Computed values

When delafossite CuAlO2 (space group R-3m) (temperature: 300) is calculated with Boltzmann equation in r2SCAN, the r2SCAN BTE mode-averaged phonon linewidth normalized by frequency at 300 K is 1.80 % and the coherence fraction κC/(κP + κC) at 300 K from r2SCAN BTE calculations is 0.24 %.
We ran r2SCAN+U on WMo2O6 (space group P321) and found that its magnetic moment is 0.67 μ_B/atom.
When RuP4 (space group P41212) is calculated with r²SCAN, the formation enthalpy is -0.51 eV per atom.
We ran r²SCAN on CuBe2BS4 (space group Pnma) and found that its optical dielectric constant calculated with r2SCAN is 6.08.
We ran r2SCAN+rVV10 on the (112) surface of Cu3GeS4 (space group I-42m) and found that its E_surf is 0.78 J m-2.
We ran r²SCAN on the (31-1) face of PbTa2O6 (space group C2/c) and found that its E_surf is 0.81 J m-2.
We ran r2SCAN+rVV10 on irarsite (IrAsS) (space group P213) and found that its average volume per atom is 16.2 A^3/atom.
When rock-salt LaP (space group Fm-3m) is calculated with HSE, the computed band gap Eg is 0.15 eV.
When ScPtIn (space group P-62m) is calculated with anisotropic Eliashberg theory in r2SCAN, the anisotropic Eliashberg Tc (r2SCAN) is 3.7 K.
When Ba3Sn2O5S2 (space group I4/mmm) is calculated with DD-RSH-CAM with spin-orbit coupling, the computed excess of the smallest direct bandgap over the fundamental bandgap at the DD-RSH-CAM level is 0.00 eV.
When trigonal Ti2C (space group R-3m) is calculated with r²SCAN, the computed band gap Eg is 0.00 eV.
We ran r²SCAN on spinel ZnGa2O4 and found that its computed minimum vertical gap between the valence and conduction bands is 3.41 eV.
We ran r²SCAN on the (211) face of CaTiPd2Bi2 (space group I-42d) (remark: may be polar) and found that its E_surf is 1.04 J m-2.
When LiBa2UO4N (space group Cmme) is calculated with r²SCAN, the magnetic moment is 0.00 μ_B/atom.
When BiInTe2 (space group R-3m) is calculated with HSE (remark: without spin-orbit coupling), the computed band gap Eg is 0.00 eV.
We ran r²SCAN on Hf7SiO16 (space group F-43m) and found that its average volume per atom is 10.8 A^3/atom.
When VB2O4 (space group Cc) is calculated with r2SCAN+U, the formation enthalpy is -2.46 eV per atom.
When KBaFeWO5F (space group C2) is calculated with r2SCAN+U, the formation enthalpy is -2.54 eV per atom.
When the (100) face of TlYTe4 (space group P4/mcc) is calculated with r2SCAN+rVV10, the E_surf is 0.50 J m-2.
When the (013) face of GeF2 (space group P212121) is calculated with r2SCAN+D4 (remark: perhaps lowered by a distortion), the E_surf is 0.24 J m-2.
We ran r²SCAN on ScW3Re (space group R3m) and found that its B0 is 251 GPa.
We ran r2SCAN0 on orthorhombic BaSiO3 and found that its high-frequency dielectric constant ε∞ is 2.68, its minimum optical phonon frequency at q = 0 is 42 1/cm and its highest zone-centre vibrational frequency including the LO shift is 1114 1/cm.
We ran r2SCAN+U on Na6Cu3Ti2SnO12 (space group C2/m) and found that its formation enthalpy is -2.00 eV per atom.
We ran r²SCAN on LiGaTi2O6 (space group C2/m) and found that its optical dielectric constant calculated with r2SCAN is 4.43.